When an O atom (bonded to 1 Ga and 2 Zn; 2.81 Å from the defect) at interstitial H (charge -1; as a hydroxyl; nearest metals Zn at 2.4 Å, Zn at 2.4 Å, Zn at 2.7 Å, Zn at 2.9 Å and Ga at 3.3 Å) in amorphous Ga-Zn-O with Ga:Zn = 1:2 is calculated with r2SCAN meta-GGA (remark: not checked against measurements; a learned potential made the glass; metals trap two of the electrons, and in HSE06 such forms are almost never as stable as charge +1; includes a lasting rearrangement of the glass; without the cell's charged background, about 0.2 eV higher per unit of positive charge; with the core hole its sign may differ), the initial-state O 1s core-level shift (CLS) from the mean O binding energy in the defect-free film is -0.39 eV and the O 1s binding energy shift in the initial-state approximation, relative to the same atom without the defect is 0.05 eV.